Computed values

Q: What does PET-OMat-S (machine-learned potential) give for SrAgOF (P4/nmm) (at 8 GPa)?
A: The min. optical phonon freq. at Γ (imag. as negative) is -90.35 1/cm.

Task: estimate the PET-MAD-S 1.6 (machine-learned potential) result for trigonal zinc silicon nitride (ZnSiN2) (P3m1).
Answer: min. optical phonon freq. at Γ (imag. as negative) 180.8 1/cm

Task: estimate the PBEsol result for Li2GeMoO6 (R-3).
Answer: min. optical phonon freq. at Γ (imag. as negative) 111.0 1/cm, mean electronic dielectric constant ε_∞ 6.179, n_avg (long-wavelength limit, mean over directions) 2.486 and birefringence (n_e − n_o) -0.005

Task: estimate the PBE result for Cd2HgS3 (Imm2).
Answer: min. optical phonon freq. at Γ (imag. as negative) 32.09 1/cm